| Compound | Case | Theory | Remark | O 1s binding energy shift in the initial-state approximation, relative to the O mean in the pristine film [eV] | Change in the atom's initial-state O 1s binding energy on introducing the defect [eV] |
|---|---|---|---|---|---|
| amorphous In-Ga-Zn-O (In:Ga:Zn = 2:2:1) | O atom (bonded to 4 In; 3.94 Å from the defect) at interstitial H (charge -1; as a hydroxyl; nearest metals Ga at 2.6 Å, In at 2.6 Å, Ga at 2.6 Å, In at 2.7 Å and Ga at 3.1 Å) | DFT (r2SCAN) | not checked against measurements; a learned potential made the glass; it may ionize in a larger cell; metals trap two of the electrons, and in HSE06 such forms are almost never as stable as charge +1; without the cell's charged background, about 0.2 eV higher per unit of positive charge; with the core hole its sign may differ | -0.28 | -0.27 |
| amorphous In-Ga-Zn-O (In:Ga:Zn = 1:3:2) | O atom (bonded to 2 Ga and 1 Zn; 2.33 Å from the defect) at interstitial H (charge -1; as H on metal; nearest metals Ga at 1.5 Å, Zn at 2.6 Å, Ga at 3.0 Å, Ga at 3.0 Å and Ga at 3.1 Å) | DFT (r2SCAN) | not checked against measurements; a learned potential made the glass; usually not the lowest form at this charge; without the cell's charged background, about 0.2 eV higher per unit of positive charge; with the core hole its sign may differ | -0.22 | -0.44 |
| amorphous In-Ga-Zn-O (In:Ga:Zn = 2:1:1) | O atom (bonded to 3 In and 1 Zn; to 3 In without the defect; 2.88 Å from the defect) at interstitial H (charge -1; as H on metal; nearest metals Zn at 1.7 Å, In at 1.9 Å, In at 2.6 Å, Zn at 2.7 Å and In at 3.0 Å) | DFT (r2SCAN) | not checked against measurements; a learned potential made the glass; usually not the lowest form at this charge; without the cell's charged background, about 0.2 eV higher per unit of positive charge; with the core hole its sign may differ | -0.33 | 0.01 |
| amorphous InZnO_x (In/Zn = 1/1) | O atom (bonded to 4 In; to 3 In without the defect; 3.47 Å from the defect) at an O vacancy holding one H (charge +1; as H on metal; the missing O was bonded to 4 In; nearest metals In at 2.1 Å, In at 2.1 Å, In at 2.4 Å, In at 2.5 Å and In at 3.6 Å) | DFT (r2SCAN) | not checked against measurements; a learned potential made the glass; without the cell's charged background, about 0.2 eV higher per unit of positive charge; with the core hole its sign may differ | -0.25 | 0.00 |
| a-InGaZnO4 (low density, 5.53 g/cc) | O atom (bonded to 1 In, 1 Ga and 2 Zn; to 1 In, 1 Ga and 1 Zn without the defect; 3.32 Å from the defect) at interstitial H (charge -1; as a hydroxyl; nearest metals Zn at 2.4 Å, Ga at 2.4 Å, Ga at 2.5 Å, Ga at 2.6 Å and In at 2.7 Å) | DFT (r2SCAN) | not checked against measurements; a learned potential made the glass; metals trap two of the electrons, and in HSE06 such forms are almost never as stable as charge +1; includes a lasting rearrangement of the glass; without the cell's charged background, about 0.2 eV higher per unit of positive charge; with the core hole its sign may differ | -0.22 | -0.39 |
| amorphous In-Ga-Zn-O (In:Ga:Zn = 3:1:1) | O atom (bonded to 1 In, 1 Ga and 1 Zn; 2.53 Å from the defect) at an O vacancy (charge +2; the missing O was bonded to 1 In and 2 Ga; nearest metals Ga at 2.0 Å, In at 2.1 Å, Ga at 2.3 Å, Zn at 2.7 Å and In at 3.4 Å) | DFT (r2SCAN) | not checked against measurements; a learned potential made the glass; without the cell's charged background, about 0.2 eV higher per unit of positive charge; with the core hole its sign may differ | -0.11 | 0.19 |
| amorphous In-Zn oxide (In:Zn = 1:3) | O atom (bonded to 1 In and 2 Zn; 2.80 Å from the defect) at interstitial H (charge -1; as H on metal; nearest metals Zn at 1.8 Å, Zn at 1.9 Å, In at 2.1 Å, Zn at 2.9 Å and Zn at 3.0 Å) | DFT (r2SCAN) | not checked against measurements; a learned potential made the glass; usually not the lowest form at this charge; without the cell's charged background, about 0.2 eV higher per unit of positive charge; with the core hole its sign may differ | -0.69 | -0.15 |
| amorphous In-Ga-Zn-O (In:Ga:Zn = 10:1:1) | O atom (bonded to 2 In and 1 Ga; 3.44 Å from the defect) at an O vacancy holding two H (charge +2; as one H on metal and a hydroxyl; the missing O was bonded to 3 In; nearest metals In at 1.8 Å, In at 2.3 Å, In at 2.3 Å, In at 3.2 Å and In at 3.6 Å) | DFT (r2SCAN) | not checked against measurements; a learned potential made the glass; without the cell's charged background, about 0.2 eV higher per unit of positive charge; with the core hole its sign may differ | -0.16 | 0.04 |
| amorphous In-Ga-Zn oxide (In:Ga:Zn = 1:1:2) | O atom (bonded to 1 In and 3 Zn; 3.24 Å from the defect) at interstitial H (charge +1; as a hydroxyl; nearest metals Zn at 2.2 Å, Zn at 2.5 Å, Zn at 2.5 Å, In at 2.7 Å and Zn at 3.1 Å) | DFT (r2SCAN) | not checked against measurements; a learned potential made the glass; without the cell's charged background, about 0.2 eV higher per unit of positive charge; with the core hole its sign may differ | 0.54 | 0.12 |
| amorphous In-Ga-Zn-O (In:Ga:Zn = 5:1:3) | O atom (bonded to 3 In and 1 Zn; 3.92 Å from the defect) at interstitial H (charge +1; as a hydroxyl; nearest metals Zn at 2.4 Å, In at 2.5 Å, In at 2.8 Å, In at 3.0 Å and In at 3.1 Å) | DFT (r2SCAN) | not checked against measurements; a learned potential made the glass; without the cell's charged background, about 0.2 eV higher per unit of positive charge; with the core hole its sign may differ | -0.15 | 0.22 |
| amorphous InGaO_x (In/Ga = 1/1) | O atom (bonded to 2 In and 1 Ga; 3.28 Å from the defect) at an O vacancy holding one H (charge -1; as H on metal; the missing O was bonded to 2 In and 1 Ga; nearest metals In at 1.8 Å, In at 2.1 Å, Ga at 2.1 Å, In at 3.7 Å and Ga at 3.7 Å) | DFT (r2SCAN) | not checked against measurements; a learned potential made the glass; metals trap two of the electrons, and in HSE06 such forms are almost never as stable as charge +1; without the cell's charged background, about 0.2 eV higher per unit of positive charge; with the core hole its sign may differ | -0.20 | 0.42 |
| amorphous In-Ga-Zn oxide (In:Ga:Zn = 2:1:2) | O atom (bonded to 3 In; 3.70 Å from the defect) at interstitial H (charge -1; as a hydroxyl; nearest metals Zn at 2.6 Å, In at 2.7 Å, In at 2.7 Å, Zn at 2.9 Å and In at 2.9 Å) | DFT (r2SCAN) | not checked against measurements; a learned potential made the glass; it may ionize in a larger cell; metals trap two of the electrons, and in HSE06 such forms are almost never as stable as charge +1; without the cell's charged background, about 0.2 eV higher per unit of positive charge; with the core hole its sign may differ | -0.51 | -0.13 |